Computed values

CaTbPt6 [P4/mmm] was studied in r²SCAN, where its bulk modulus B equals 173 GPa. Within r²SCAN, MgAl2 [Fd-3m] is found to have a bulk modulus B of 69 GPa. Within r²SCAN, In3O4 [Fd-3m] is found to have a bulk modulus B of 142 GPa. Cd3BeSe4 [I-42m] was studied in r²SCAN, where its bulk modulus B equals 58 GPa.